First-principles data

r2SCAN run on β-silicon nitride, complex of a substitutional O impurity at the N site and Si on the N site, charge 0, on the N site with 3 Si at 1.73 to 1.74 Å, atom: N with 3 Si at 1.72 to 1.75 Å, 2.8 Å from the defect finished: ground-state Bader charge of N = -2.31 e, defect-induced change in the Bader charge on nitrogen = 0.00 e